Q: What does GGA-PBEsol give for Ti substituting for W at the (112)[1-10] symmetric tilt grain boundary in C11b WSi2 (one solute atom per 0.82 nm²) (remark: not checked against measurements)?
A: The lowest segregation energy, referenced to a substitutional site in bulk WSi<sub>2</sub> (negative values favour segregation) is -0.74 eV.

Task: estimate the transition-state theory on r²SCAN+rVV10 (no better than guessing on published processes) result for the initial uptake of tricarbonyl(trimethylenemethane)ruthenium after the inhibitor aniline (100 Pa; a full layer wherever it stays) on bare Ru(0001) versus amorphous Si3N4 with 4.3 F and 4.3 NH per nm² (precursor at 10 Pa) (remark: this method missed its lab check on sticking probabilities; first steps on ideal surfaces, not a film's selectivity; one patch of a glass that a learned potential made; the slab has a lower form; this approach missed its lab check on selectivity; uptake on Ru(0001) may be too high; uptake on fluorinated Si3N4 may be too low).
Answer: log10 of the uptake rate on Ru(0001) over that on fluorinated Si3N4 (150 °C) 15.0

Q: What does r²SCAN with HSE06 band edges give for Zr-site Ta (Ta<sub>Zr</sub>) in baddeleyite (ZrO<sub>2</sub>) (atoms exchanged with reservoirs of the pure elements) (remark: not checked against measurements)?
A: The defect formation energy with E<sub>F</sub> halfway between the VBM and CBM is 1.26 eV and the lowest-formation-energy charge state at midgap is 1 e.

Task: estimate the r²SCAN-D4/SMD//B3LYP-D4 result for the aqueous hydrolysis of the silicon model compound Si(SiH<sub>3</sub>)<sub>2</sub>(OH)-SiH<sub>3</sub> at the Si-Si bond (no further explicit waters, etchant at 1 mol/L, direct path with no adduct) (remark: this method missed its lab check; the change with temperature is unreliable).
Answer: per-bond log10 TST rate (rate in s⁻¹) in water alone at T = 80 °C -10.0 and per-bond log10 TST rate (rate in s⁻¹) in water alone at T = 160 °C -6.6